Calculated properties

crystal  symmetry  functional  result
PbBiO2F  Cm  DFT-r2SCAN  ΔH_f -1.66 eV per atom
Sr2TaVO6  I4/m  r2SCAN+U  volume 12.4 Å³/atom
Ag1 Au1 La1  No. 62  DFT-PBEsol  full-QHA α_V/3 at 300 K (PBEsol) 15.8 ×10⁻⁶ K⁻¹; fraction of the positive thermal expansion canceled by negative-Grüneisen modes at 300 K (PBEsol) 0.0 %
Li2Mg4Ni9P3  R-3m  DFT-r2SCAN  calculated band-gap energy 0.00 eV